DFT results

r2SCAN+rVV10 predicts that TiW(100) [bcc (100)]/SrTl(100) has a work of separation (WoS) of 2.33 J/m², a minimum distance across the interface d_min of 2.80 Å and a Φ(TiW) − Φ(SrTl) of -0.13 eV.
r2SCAN+rVV10 predicts that Y(0001) bonded to CrB-structured VB(111) has an interfacial cleavage energy of 3.58 J/m², a min(W_sep, 2γ_metal) of 2.42 J/m², a Young contact angle θY of 0 deg and an equilibrium interfacial distance d0 of 2.06 Å.
r2SCAN+rVV10 gives In(101) bonded to TaN-terminated ε-Fe2N-structured Ta₂N(101̄1) an interfacial cleavage energy of 1.74 J/m², a min(W_sep, 2γ_metal) of 1.03 J/m², a Young contact angle θY of 0 deg and an equilibrium interfacial distance d0 of 2.08 Å.
r2SCAN+rVV10 predicts that P63/mmc BaAgP(10-10) on C2/m MgV2O6(001) has a work of separation (WoS) of 1.08 J/m², a minimum distance across the interface d_min of 2.23 Å and an interface dipole barrier of -0.63 eV.
r2SCAN+rVV10 gives Pb(111) bonded to ZrO₂(111) (baddeleyite type) (remark: this method failed a lab check: a work of adhesion's change between two substrates) an interfacial cleavage energy of 0.43 J/m², a min(W_sep, 2γ_metal) of 0.43 J/m² and a Young contact angle θY of 95 deg.
r2SCAN+rVV10 gives Tl(101̄0)/AlP(110) (remark: this method failed a lab check: work of separation) a work of separation (WoS) of 0.58 J/m².
r2SCAN+rVV10 gives Au(111) on LaB6(111) (calcium hexaboride structure) an interfacial cleavage energy of 1.55 J/m², a min(W_sep, 2γ_metal) of 1.55 J/m² and an equilibrium interfacial distance d0 of 2.15 Å.
r2SCAN+rVV10 predicts that ZrH₂(101)/Ga₇Te₁₀(011̄2) (remark: this method failed a lab check: work of separation) has a work of separation (WoS) of 1.19 J/m².
r2SCAN+rVV10 predicts that Pt₅Se₄(001)/Pt(110) has a work of separation (WoS) of 2.50 J/m², a minimum distance across the interface d_min of 2.45 Å and a Φ(Pt₅Se₄) − Φ(Pt) of -0.01 eV.
r2SCAN+rVV10 predicts that TbNiSb(110)/Zn₂SnO₄(100) [spinel (110)] has a work of separation (WoS) of 2.09 J/m², a minimum distance across the interface d_min of 2.22 Å and an interface dipole barrier of -0.75 eV.
r2SCAN+rVV10 predicts that Au(111) bonded to CrB-structured VB(111) has an interfacial cleavage energy of 3.02 J/m², a min(W_sep, 2γ_metal) of 2.45 J/m², a Young contact angle θY of 0 deg and an equilibrium interfacial distance d0 of 1.88 Å.
r2SCAN+rVV10 predicts that I4mm BaSrTi2O6(110) [perovskite (100)] on P42/nmc HfO2(001) has a work of separation (WoS) of 1.63 J/m², a minimum distance across the interface d_min of 1.92 Å and an interface dipole barrier of -0.89 eV.
r2SCAN+rVV10 gives rhombohedral Ga₂O₃(101̄1)/YAlO₃(110) a work of separation (WoS) of 2.90 J/m², a minimum distance across the interface d_min of 1.85 Å and an interface dipole barrier of 1.00 eV.
r2SCAN+rVV10 gives YSb(100)/Co₂FeAl(100) a work of separation (WoS) of 2.29 J/m², a minimum distance across the interface d_min of 2.45 Å and a Φ(YSb) − Φ(Co₂FeAl) of -0.11 eV.
r2SCAN+rVV10 predicts that TaB(010)/HgCdTe₂(001) [zincblende (100)] (remark: this method failed a lab check: work of separation) has a work of separation (WoS) of 2.67 J/m².
r2SCAN+rVV10 gives P-31m Ta2N(0001) on P63/mmc GaS(0001) (remark: this method failed a lab check: work of separation) a work of separation (WoS) of 2.07 J/m².
r2SCAN+rVV10 gives ScB₂(0001)/6H SiC(0001)B (remark: this method failed a lab check: work of separation) a work of separation (WoS) of 5.82 J/m².
r2SCAN+rVV10 predicts that cubic CdS(110)/HfSe₂(0001) has a work of separation (WoS) of 0.22 J/m², a minimum distance across the interface d_min of 3.25 Å and an interface dipole barrier of 0.12 eV.
r2SCAN+rVV10 predicts that hexagonal C(0001)/InTe(111) has a work of separation (WoS) of 0.28 J/m², a minimum distance across the interface d_min of 3.63 Å and a Φ(C) − Φ(InTe) of -0.78 eV.
r2SCAN+rVV10 gives hexagonal La(0001)/MgBr₂(0001) (remark: this method failed a lab check: work of separation) a work of separation (WoS) of 0.26 J/m².
r2SCAN+rVV10 gives K₂PtCl₄(111)/MgSiAs₂(110) a work of separation (WoS) of 0.25 J/m², a minimum distance across the interface d_min of 2.49 Å and an interface dipole barrier of -1.00 eV.
r2SCAN+rVV10 gives P4/mmm TiAl(101) on P6/mmm CoSn(20-21) a work of separation (WoS) of 3.16 J/m², a minimum distance across the interface d_min of 2.35 Å and a Φ(TiAl) − Φ(CoSn) of -0.36 eV.
r2SCAN+rVV10 gives MgV₂O₆(001)/ZnGeN₂(100) a work of separation (WoS) of 1.48 J/m², a minimum distance across the interface d_min of 1.79 Å and an interface dipole barrier of -0.80 eV.
r2SCAN+rVV10 gives Pm-3m NbRh3(111) on R-3 Te4O9(0001) (remark: this method failed a lab check: work of separation) a work of separation (WoS) of 1.73 J/m².